DFT results

Ti$_{4}$InN$_{2}$S [P$\bar{6}$m2, #187], $\mathrm{V_{Ti}}$ (q = 0) center (site 2 of 2), 32 atoms per supercell
functional: HSEsol
density of states N(E) averaged over approximately E$_{F}$ ± 0.4 eV: 0.362 states/eV per atom

RbKTeF$_{6}$ [P3, #143], $\mathrm{Cu_{i}}$ (q = 0) center, 27 atoms per supercell
functional: DD-r2SCANH
calculated HOMO-LUMO gap: 6.145 eV
M$_{tot}$ per cell: 1 Bohr magnetons
max. atomic spin moment m$_{s}$: 0.745 Bohr magnetons

Zr3S2Se3Te, neutral Zr vacancy (next to 1 S, 4 Se and 1 Te) in a sheet, 27-atom cell, from the pure elements
functional: vdW-DF-C09
remark: doubtful: it includes the strain energy of another functional's geometry
defect formation enthalpy ΔH$_{f}$: 5.31 eV

TaNb2Al [P4/mmm]
functional: DFT-PBEsol
formation energy from the elements: -0.16 eV atom⁻¹

AgCu$_{2}$Al$_{4}$ [R$\bar{3}$m, #166]
functional: PET-OMAD-S (machine-learned potential)
K$_{0}$: 93 GPa

CaOBr, sheet
functional: DFT-HSE06
ionization potential: 8.28 eV

ordered Sr$_{0.75}$Ca$_{0.25}$Ag [P4/mmm, #123], $\mathrm{V_{Sr}}$ (q = 0) center (site 1 of 3), 32 atoms per supercell
functional: r2SCAN+SOC
density of states N(E) averaged over approximately E$_{F}$ ± 0.4 eV: 0.671 states/eV per atom

Pt$_{3}$Ag$_{5}$ [R$\bar{3}$m, #166], $\mathrm{V_{Ag}}$ (q = 0) center (site 3 of 3), Pt-rich case, periodic cell with 32 atoms
functional: DFT-HSE06
remark: doubtful: it includes the strain energy of another functional's geometry
defect formation enthalpy ΔH$_{f}$: 0.64 eV

TiZrTaSe$_{6}$, $\mathrm{Sn_{Ti}}$ center in a sheet, site fraction 1/4
functional: DFT-r2SCAN
substitutional energy: 2.85 eV

La3YO6 [Cm]
functional: DFT (LDA)
conduction-band effective mass: 1.20 mₑ

CoAuCu$_{4}$Sn$_{6}$ [P$\bar{3}$m1, #164], (10$\bar{1}$0) face, 3.5-Å-thick slab
functional: DFT-r2SCAN
remark: doubtful
electron work function: 4.45 eV

Ti$_{8}$C$_{4}$N$_{3}$O [R$\bar{3}$m, #166], $\mathrm{Cl_{C}}$ center (site 1 of 2), site fraction 1/8
functional: AM05
density of states N(E) averaged over approximately E$_{F}$ ± 0.4 eV: 0.375 states/eV per atom

Hf2TaS4Se2 [P-3m1], P substituting for S (site 2 of 2), 1 in 16
functional: PET-OMat-S (machine-learned potential)
remark: doubtful: it includes the strain energy of another functional's geometry
substitutional energy: 2.35 eV

BaAg$_{2}$Te$_{2}$ [Pnma, #62], $\mathrm{S_{Te}}$ center (site 2 of 2), site fraction 1/16
functional: DFT-r2SCAN
cell parameter a: 10.96 Å
b-axis length: 4.608 Å
cell length c: 11.88 Å
average distance from the dopant site to its 4 nearest neighbors: 2.667 Å
volume change per atom: -1.213 %

Zn5HgSe6 [P1]
functional: HSE06+D3(BJ)
calculated bandgap energy: 1.25 eV

LiTlPb$_{2}$O$_{6}$ [R3, #146], $\mathrm{Sc_{Pb}}$ center (site 2 of 2), site fraction 1/8
functional: DFT (LDA)
remark: doubtful: it includes the strain energy of another functional's geometry
substitutional energy: -4.79 eV

Nb$_{2}$Mn$_{3}$Al [P6$_{3}$/mmc, #194]
functional: DFT-PBEsol
volume: 13.3 Å³ per atom

K$_{2}$PtI$_{4}$ [P4/mmm, #123]
functional: DFT-PBEsol
remark: doubtful: differences from other cells or methods may come from unequal k-meshes, smearings or other settings
average electronic part of the relative permittivity: 3.624

Cu$_{2}$SbTe$_{3}$ [Cc, #9], (0 1 0) face, 22.0-Å-thick slab
functional: DFT-PBEsol
density of states N(E) averaged over approximately E$_{F}$ ± 0.2 eV: 0.514 states/eV per atom

TaVMn [Imma, #74], neutral antisite vanadium on the tantalum sublattice, supercell size: 36 atoms, reference: pure elements
functional: SevenNet-l3i5 (machine-learned potential)
defect formation enthalpy ΔH$_{f}$: 0.60 eV

MgHfN$_{2}$ [R$\bar{3}$m, #166], (10$\bar{1}$0) face, 3.7-Å-thick slab
functional: DFT-r2SCAN
electron affinity: 3.00 eV

Ti$_{5}$TaC$_{5}$ [P$\bar{1}$, #2]
functional: HSE12s
density of states N(E) averaged over approximately E$_{F}$ ± 0.4 eV: 0.282 states/eV per atom

ZrCoHg [P$\bar{6}$2m, #189]
functional: DFT-PBEsol
crystal density: 11.55 g/cc
avg. NN distance r$_{NN}$: 2.662 Å
cell parameter a: 7.220 Å
cell length c: 3.350 Å
avg. distance from Hg to its 12 NNs: 2.932 Å

Fe2CoGaC [P2/m], N substituting for C, 1 in 6
functional: DFT-PBEsol
density of states N(E) averaged over approximately E$_{F}$ ± 0.4 eV: 0.954 states/eV per atom
degree of spin polarisation around E$_{F}$: -27.58 %
M$_{tot}$ per cell: 10.92 Bohr magnetons
max. atomic spin moment m$_{s}$: 0.870 Bohr magnetons

FePtNi$_{2}$ [P4/mmm, #123]
functional: DFT-r2SCAN
density of states N(E) averaged over approximately E$_{F}$ ± 0.4 eV: 0.626 states/eV per atom
degree of spin polarisation around E$_{F}$: -59.95 %
max. atomic spin moment m$_{s}$: 3.295 Bohr magnetons

cubic AlF$_{3}$, $\mathrm{Ga_{Al}}$ center, site fraction 1/16
functional: DFT-r2SCAN
substitutional energy: 4.08 eV

TiPd3Zn2 [P4/mmm], (110) surface, 8.1 Å film
functional: DFT-PBEsol
density of states N(E) averaged over approximately E$_{F}$ ± 0.2 eV: 0.775 states/eV per atom
max. atomic spin moment m$_{s}$: 0.000 Bohr magnetons

SrCaGa2, (010) film, about 8 Å thick (on the ordered crystal's own axes), with Mg for the outermost Ca
functional: DFT-PBEsol
avg. NN distance r$_{NN}$: 2.847 Å
thickness between the outermost atoms: 6.523 Å
nearest-neighbour distance from a substitution site to the rest of the slab: 2.866 Å

WRh8 [I4/mmm]
functional: DFT-r2SCAN
formation energy from the elements: -0.15 eV atom⁻¹

BaNi2SnSb [P4/nmm], neutral Sb vacancy, 30-atom cell, from the pure elements
functional: DFT-r2SCAN
defect formation enthalpy ΔH$_{f}$: 2.17 eV

Pd$_{3}$Ge [Pnma, #62], (0 1 0) face, 11.6-Å-thick slab
functional: DFT-HSE06
electron work function: 4.44 eV

BaPdCuGa$_{2}$ [P4/nmm, #129], (1 1 0) face, 10.9-Å-thick slab
functional: DFT-PBEsol
density of states N(E) averaged over approximately E$_{F}$ ± 0.2 eV: 0.552 states/eV per atom